DFT results

Calculations on AlAs3O9 (space group Cc) with DFT (r2SCAN) yield an electric field gradient Vzz at Al of 0.32 ×10²¹ V/m², an aluminum electric field gradient (EFG) asymmetry parameter of 0.83, an absolute value of eQV_zz/h at the aluminum nucleus of 1.12 MHz and a highest Al NQR frequency of 0.305 MHz.
With hybrid DFT (HSE06), we obtain for WSrNa2F8 (space group Pmmm) a theoretical lowest direct bandgap of 3.12 eV.
With DFT (r2SCAN), we obtain for Ag6MgGe (space group P4/mmm) a density of states at the Fermi level of 0.32 per eV per atom.
With DFT (r2SCAN), we obtain for AgZr2ScN (space group P4/mmm) an average volume of scandium atoms by Bader partitioning of 11.4 Å³, an average volume of zirconium atoms by Bader partitioning of 16.1 Å³, an average volume of silver atoms by Bader partitioning of 31.1 Å³ and an average volume of nitrogen atoms by Bader partitioning of 13.0 Å³.
Calculations on GaZn6PdBa2 (space group R-3m) with DFT (r2SCAN) yield a density of states at the Fermi level of 0.45 per eV per atom.
Calculations on InMgCaBa (space group F-43m) with DFT (r2SCAN) yield an ε′(633 nm) of -5.0 and an ε″(633 nm) of 18.
Calculations on SrRh2O4 (space group Pmmn) with DFT (r2SCAN) yield a B0 of 136 GPa.
Calculations on NaZn2AlSe4 (space group I-42m) with r²SCAN+rVV10 yield an electric field gradient Vzz at Se of -19.9 ×10²¹ V/m² and a selenium electric field gradient (EFG) asymmetry parameter of 0.05.
With DFT (r2SCAN), we obtain for fergusonite NbNdO4 an average net Bader charge per Nd atom of 2.30 e, an average net Bader charge per Nb atom of 2.78 e and an average net Bader charge per O atom of -1.27 e.
With DFT (r2SCAN), we obtain for Mn14FeGa (space group Cmmm) a ρλ along the worst axis of 19.0 ×10⁻¹⁶ Ω m² and a transport spin polarization of 15 %.
Calculations on AgCuRh (space group P4/nmm) with DFT (r2SCAN) yield a density of states at the Fermi level of 0.60 per eV per atom.
With r²SCAN+rVV10 shifted to the HSE06 gap, we obtain for CdNaCsS2 (space group I-4m2) a refractive index perpendicular to the c axis at 589 nm of 2.21 and a refractive index along the c axis at 589 nm of 2.17.